{"compound": "Al2O6W", "space_group": "P4_2/mnm, No. 136", "method": "HSE06", "computed E_g^dir [eV]": 3.05}
{"compound": "O2VYb", "space_group": "Fd-3m, No. 227", "method": "r2SCAN", "heat of formation [eV/atom]": -2.66}